Simulation summary

crystal	symmetry	functional	result
CaPt6B2	P6/mmm	r2SCAN	E_form -0.64 eV/atom
AgNiPtO4	Imma, orthorhombic	HSE06	calculated band gap 0.36 eV
Zr3Co2IrGa3	P-62m, hexagonal	r2SCAN	Ga 4s orbital occupancy per atom 1.1; Ga 4s-band center vs. EF (occupied states) -7.03 eV; Ga 4p orbital occupancy per atom 2.4; Ga 4p-band center vs. EF (occupied states) -2.99 eV
Sr2Pt4SnAs3	P-4m2, tetragonal	r2SCAN	As 4s orbital occupancy per atom 1.7; As 4s-band center vs. EF (occupied states) -11.70 eV; As 4p orbital occupancy per atom 3.7; As 4p-band center vs. EF (occupied states) -4.27 eV
rhombohedral In2O3	-	r2SCAN	mean Bader charge on indium atoms 1.95 e; mean Bader charge on oxygen atoms -1.30 e
LaPdF6	Fm-3m, cubic	r2SCAN	La 5d orbital occupancy per atom 0.9; centroid of the occupied La 5d PDOS (E_VBM = 0) -4.37 eV; La 4f orbital occupancy per atom 0.2; centroid of the occupied La 4f PDOS (E_VBM = 0) -3.74 eV; Pd 4d orbital occupancy per atom 7.8; centroid of the occupied Pd 4d PDOS (E_VBM = 0) -3.29 eV
W4Mo5Cr	P4/mmm, tetragonal	r2SCAN	density of electronic states at εF 0.52 per eV per atom
Ca2YNpN4	P2/m, monoclinic	r2SCAN	magnetic moment 0.25 μB per atom
Gd	Cmme, orthorhombic	r2SCAN	unscreened free-carrier plasma energy ħω_p 2.48 eV; smallest principal Drude plasma energy ħω_p 1.72 eV; lowest plasmon energy ħω_pl 11.99 eV; Q_LSP (−ε′/ε″) at 633 nm 0.31; αs (opaque sample) 43 %; T_vis of a 10 nm film 34 %
cubic GeTe	Fm-3m, cubic	GW (G0W0 from HSE06)	calculated minimum direct energy gap 0.37 eV; quasi-particle pole strength at the valence band top 0.78; Z_CBM 0.78
In3Ta3O6(BO3)2	P-62m, hexagonal	HSE06	calculated minimum direct energy gap 2.44 eV; bandgap calculated with spin–orbit coupling (SOC) 2.19 eV; calculated minimum direct band gap with spin-orbit coupling 2.42 eV
Ba6Fe8S15	I4/m, tetragonal	r2SCAN	magnetic moment 0.00 μB per atom